DFT results

YInN2 (R-3m)
functional: r²SCAN
net magnetization: 0.00 μ_B/atom

Gd2Si3O9 (P63/mcm)
functional: r²SCAN
shear elastic modulus: 37 GPa
Young's modulus: 102 GPa

MoBO3 (R-3c, No. 167)
functional: HSE06
E_f: -2.10 eV per atom

Na2Zn12Al5 (R-3m, No. 166)
functional: r²SCAN
volume per atom: 16.2 Å^3/atom

BePtO3 (R-3c), (11-23) surface
functional: r²SCAN
work function Φ: 6.48 eV

PdGeSe (Pca2_1, No. 29)
functional: r2SCAN+rVV10
E_f: -0.45 eV per atom

NaCl-type PaAs(100) slab
functional: r²SCAN
γ_surf: 1.11 J/m2

InGe3Te (P3m1, No. 156)
functional: HSE06
calculated VBM–CBM gap: 0.19 eV

LiZr3Co3SnBi2(10-11) slab (P3m1, No. 156), without spin polarization
functional: r2SCAN+rVV10
remark: may be polar
γ_surf: 1.87 J/m2

Y4Zn3Ga (R-3m, No. 166)
functional: r2SCAN, from the Fermi surface
average plasma frequency: 3.56 eV

AlGeP (P3m1), temperature: 300
functional: Boltzmann equation in r2SCAN
Tr(κ_L)/3 (r2SCAN, T = 300 K): 46.0 W m⁻¹ K⁻¹
300 K lattice thermal conductivity (LTC) in the lowest-κ direction from r2SCAN Boltzmann transport calculations: 29.94 W m⁻¹ K⁻¹
highest-to-lowest directional ratio of lattice thermal conductivity κ_l at 300 K obtained by solving the BTE with r2SCAN force constants: 1.81
mean relative phonon linewidth at 300 K (BTE, r2SCAN): 0.35 %
relative coherence contribution to the lattice thermal conductivity at 300 K (BTE, r2SCAN): 0.35 %

KTlIn2TeSe3 (P2_1, No. 4), temperature: 600, bands: hse06, carriers: electrons, doping: 19
functional: phonons at Γ and the response to a field (r2SCAN+rVV10)
static dielectric constant ε_s (AMSET input): 18.4
effective polar optical phonon energy: 11 meV

YB2C2 (P4/mbm, No. 127), spin-orbit: if heavy
functional: phonons alone in r2SCAN, at 300 K
r2SCAN electron-phonon resistivity at 300 K, SOC-corrected where applicable: 16.88 μΩ-cm
electronic mean free path ℓ at T = 300 K from r²SCAN, with any spin–orbit coupling correction included: 9.9 nm

ZnNi3O4 (Pm-3m, No. 221)
functional: r2SCAN+U
volume per atom: 9.3 Å^3/atom

SnGe3O8 (Cmmm), temperature: 300
functional: Boltzmann equation in PET-MAD, on a structure that the potential relaxed and DFT didn't
isotropic average of the lattice thermal conductivity κ_l at 300 K from MLP-based BTE calculations: 27.71 W m⁻¹ K⁻¹
highest principal lattice thermal conductivity at 300 K from the Peierls–Boltzmann equation with a machine-learned force field: 35.31 W m⁻¹ K⁻¹
phonon thermal conductivity κ_ph in the direction where it is lowest, from the Boltzmann equation with an ML potential at 300 K: 22.30 W m⁻¹ K⁻¹
lattice thermal conductivity anisotropy ratio κ_max/κ_min at 300 K (BTE, machine-learned potential): 1.58
mean phonon thermal conductivity κ_ph at 300 K for isotopically pure material (Boltzmann transport, machine-learned force field): 28.96 W m⁻¹ K⁻¹
mean ratio of phonon linewidth to phonon frequency at 300 K from the Boltzmann equation with MLIP force constants: 0.98 %

SnC2 (Pa-3, No. 205)
functional: r²SCAN
net magnetization: 0.00 μ_B/atom